Simulation summary

crystal & symmetry & system & experiment & theory & remark & result \\
\hline
Zr6Cu7Zn16 (111) surface & #225 & - & - & r²SCAN & - & non-dissociative NH3 adsorption energy with the r2SCAN functional -1.24 eV \\
Lu3Co11B4 & #191 & - & - & r²SCAN & - & mean atomic volume 11.5 Å3/atom \\
Sc3Bi2Te & #63 & - & - & r2SCAN+rVV10 & - & formation energy -1.05 eV atom⁻¹ \\
SrZn(CO3)2 & #148 & - & - & r2SCAN+rVV10 & - & density 3.98 g cm⁻³; formation energy with respect to competing phases 29 meV atom⁻¹; energy of cohesion 5.63 eV atom⁻¹ \\
Ac & Fm-3m & (110) surface & - & r²SCAN & - & surface energy σ 0.68 J/m^2 \\
Ga2GeTe & I-42d & - & - & HSE06+D3 & - & mean atomic volume 25.6 Å3/atom \\
K2SnO3 & #62 & - & - & r²SCAN & - & B_0 52 GPa \\
SrV4O10 & #2 & neutral vanadium vacancy defect, vanadium chemical potential at its upper limit & - & r2SCAN+U & - & formation energy 6.62 eV \\
Ba4Au7GaF32 & #1 & - & - & r²SCAN & - & B_0 25 GPa \\
HfRhSi & #62 & - & - & r²SCAN & - & mean atomic volume 15.6 Å3/atom \\
Ru5Rh4 & I4/mmm & - & - & GGA-PBEsol & - & magnetic moment per atom 0.00 μ_B/atom \\
BeAl2O4 & #62 & - & band gap 9.0 eV (chrysoberyl, single crystal) & HSE & - & theoretical bandgap energy 8.38 eV \\
Mo13O33 & #5 & - & - & r²SCAN & the magnetic order is undecided & magnetic moment per atom 0.01 μ_B/atom \\
Gd2RuGa4Sn2 & I4/mmm & (001) surface & - & RPBE & - & DFT-RPBE adsorption energy E_ads of H 0.42 eV; adsorption energy of CO calculated with the RPBE functional -0.41 eV; difference in adsorption energy (H minus CO) calculated with the RPBE functional 0.83 eV \\
BaSrTa2O7 & #63 & - & - & r2SCAN+rVV10 & - & density 7.42 g cm⁻³; formation energy with respect to competing phases 19 meV atom⁻¹; energy of cohesion 7.07 eV atom⁻¹ \\
EuBiO2Br2 & #99 & - & - & r2SCAN+rVV10 & the magnetic order is undecided & largest local moment 6.04 μ_B; volume magnetization μ_0M 0.57 T; magnitude of the spin polarization at the Fermi level 97 %; energetic preference for ferromagnetism over the lowest-lying alternative ordering 1 meV per magnetic atom \\
Nd2Co13Ru4 (0001) surface & #160 & - & - & r²SCAN & - & surface energy σ 2.06 J/m^2 \\
RuMo2Se4 (100) surface & #2 & - & - & the study of adsorption in HSE06 (starting from r2SCAN+rVV10's structures) & - & HSE06 adsorption energy of CO -1.29 eV \\
GaAlTe3 (13-3) surface & #9 & - & - & r2SCAN+rVV10 & - & surface energy σ 0.51 J/m^2 \\
NdNi2Sn2 & P4/nmm & - & - & r²SCAN & 4f levels left out & theoretical bandgap energy 0.00 eV \\
ScZr2Bi & #63 & - & - & GGA-PBEsol & - & density 7.72 g cm⁻³; formation energy with respect to competing phases -19 meV atom⁻¹; DOS(E_F) 0.90 per eV per atom \\
Bi3VO7 & P-1 & (010) surface & - & r²SCAN & perhaps lowered by a distortion & surface energy σ 0.41 J/m^2 \\
Cs2MgTe2 & #72 & start: r²SCAN & - & G0W0@r2SCAN & - & minimum direct gap from r²SCAN-based G₀W₀ 4.25 eV; difference between the direct and fundamental band gaps (G0W0 from r2SCAN) 0.25 eV \\
Zr8GeSi7O32 & #82 & - & - & PBE0 & - & theoretical bandgap energy 6.77 eV \\
Ti3NbIr2 & #65 & - & - & r²SCAN & - & formation energy -0.74 eV atom⁻¹ \\
Rb2ZnO2 & #72 & - & - & r2SCAN+rVV10 & - & density 4.85 g cm⁻³; formation energy with respect to competing phases -15 meV atom⁻¹; energy of cohesion 3.28 eV atom⁻¹ \\
Sc2InS4 (40-1) surface & #12 & - & - & r²SCAN & - & surface energy σ 0.44 J/m^2 \\
BaIn2 & #74 & - & - & r2SCAN+rVV10 & - & crystal elongation from the Wulff construction 1.24; degree of flatness of the equilibrium particle shape 1.025; fractional area of the dominant set of symmetry-equivalent faces on the Wulff polyhedron 40 %; mean specific surface energy of the Wulff polyhedron 0.71 J/m^2; formation energy at a particle size of 5 nm -0.482 eV atom⁻¹; sphericity (Wulff construction) 0.93 \\
Ga2GeS & I-42d & neutral S vacancy, S-rich & - & r2SCAN+rVV10 & - & formation energy 3.60 eV \\
Ti2Al (112) surface & #140 & - & - & r²SCAN & - & surface energy σ 1.78 J/m^2 \\
La3Mg3Ni2 & #12 & - & - & r²SCAN & - & density 4.99 g cm⁻³; formation energy with respect to competing phases 22 meV atom⁻¹; energy of cohesion 3.47 eV atom⁻¹; DOS(E_F) 0.72 per eV per atom \\
SrB2O4 & #60 & - & - & an estimate of Ce³⁺'s light (r2SCAN+U ΔSCF and a learned potential's force constants, scaled to measurement) & - & estimated Ce³⁺ 5d–4f photoluminescence (PL) energy 3.86 eV \\